Calculated properties

pair of neutral N and Zr atoms in vacuum, lowest electronic state found, head-on collision, by centre-of-mass energy; scalar-relativistic CCSD(T) (remark: not checked against measurements); turning-point distance for a collision energy of 1 eV 1.301 angstrom; turning-point distance for a collision energy of 3 eV 1.262 angstrom; turning-point distance for a collision energy of 10 eV 1.168 angstrom; turning-point distance for a collision energy of 30 eV 1.024 angstrom; turning-point distance for a collision energy of 300 eV 0.627 angstrom; turning-point distance for a collision energy of 1000 eV 0.4159 angstrom
yttrium and titanium co-doped monoclinic Hf0.5Zr0.5O2 (P21/c) on 6.25% and 3.12% of cation sites respectively, with 1.56% of O sites vacant for charge compensation, stress-free, one quasi-random Zr15Hf14Y2TiO63 cell; r²SCAN+rVV10; monoclinic cell angle 99.2 degrees; crystal volume per cation-sublattice site 34.90 Å3